Simulation summary

With r2SCAN+rVV10, we obtain for the reaction PH3(g) → PH2* + H* (dissociative adsorption) at two bonded surface atoms (bare Ge and bare Ge) on hydrogen-passivated germanium (110) surface outside the reaction site (surface cell area 1.36 nm²) (remark: not checked against measurements) an adsorption energy of the reactant before it reacts (negative values mean binding) of -0.87 eV and an energy of the product relative to the separated reactants of -1.65 eV.
With LAK on r2SCAN geometries, we obtain for an O atom (bonded to 1 In and 3 Zn; to 2 In and 3 Zn without the defect; 3.66 Å from the defect) at an O vacancy (charge +2; the missing O was bonded to 1 In, 1 Ga and 1 Zn; nearest metals Ga at 2.0 Å, Zn at 2.1 Å, In at 2.3 Å, Ga at 2.6 Å and Ga at 3.3 Å) in low-density amorphous structure of InGaZnO4 at 5.53 grams per cubic centimetre (remark: such values missed their lab check; a learned potential made the glass; includes a lasting rearrangement of the glass) a C_Q (e²qQ/h) of ¹⁷O of -3.68 MHz.
Calculations on a freestanding (001)-oriented monoclinic HfO2 (P21/c) thin film with a thickness of 8 cation layers (exchange of one O for 2 F on both faces, 2 per face per 26 Å² cell) with HSE06 on r2SCAN+rVV10 geometries (remark: not checked against measurements) yield a surface formation energy (mean of both faces, relative to the crystal and free HF and H2O at 0 K) of -1.0 J m-2, an E_form referenced to monoclinic P21/c bulk and free molecular HF and H2O at 0 K of -198.3 meV per cation, a reaction energy relative to the bare film per O replaced by 2 F, consuming HF and releasing H2O (negative if favorable) of -2.123 eV, an unsigned vacuum potential jump ΔV_vac between opposite faces of 0.00 eV and a shift in bulk-based ionization potential from the bare-slab value (averaged over both surfaces) of 1.86 eV.
With transition-state theory on r2SCAN+rVV10, we obtain for the etch step (*O)3Si(CH3) + H2O(g) → (*O)3Si(OH) + CH4(g) (H2O replacing CH3) on amorphous SiO2 with a surface Si-CH3 density of 4.1 nm⁻² (scission of the 1.84 Å bond at the Si with starting bonds Si-O 1.61, 1.64, 1.66 Å and Si-C 1.84 Å, in-plane cell area 1.45 nm²) (remark: this method missed its lab check on barriers; may include the release of crowding strain; one patch of a glass that a learned potential made; one site of one small amorphous model) a log base 10 of the number of barrier crossings per second per open site from the gas at 25 °C and 1 Torr of -26.9, a log base 10 of the number of barrier crossings per second per open site from the gas at 250 °C and 1 Torr of -14.5, a log base 10 of the number of barrier crossings per second per open site from the gas at 600 °C and 1 Torr of -7.8, a log₁₀ of the surface reaction rate constant k (s⁻¹) from the adsorbed state at 25 °C of -23.4, a log₁₀ of the surface reaction rate constant k (s⁻¹) from the adsorbed state at 250 °C of -8.6 and a log₁₀ of the surface reaction rate constant k (s⁻¹) from the adsorbed state at 600 °C of -0.8.